Simulation summary

formula  space group  method  density ρ [g/cm³]  energy relative to competing phases [meV per atom]  density of states at the Fermi level [per eV per atom]  lab value
tetragonal W$_5$Si$_3$ (pentatungsten trisilicide)  I4/mcm  PBEsol  14.68  29  0.51  density 14.56 g/cm³ (W5Si3-type, D8m, X-ray)